* Mg at the coincidence interface of Cu(111) with two sheets of 2H-MoS2, Γ = 1/1.04 atoms/nm², 19:12 interface supercell, twisted by 6.6°, MoS2 lattice strained -0.2% and -0.2%: RPBE+D4 (remark: not checked against measurements; an idealized interface, with no sites tried inside the MoS2) E_seg,min (from a bulk Cu substitutional site, negative if bound) -0.51 eV
* Bi at the Σ9 (111)/(-1-15)[1-10] ATGB of fcc Cu, Cu substitutional site, 1.0 Å off the boundary plane, 1 solute/1.00 nm²: r2SCAN (remark: this method missed its lab check) segregation energy relative to a substitutional site in bulk Cu (negative = favorable segregation) -0.77 eV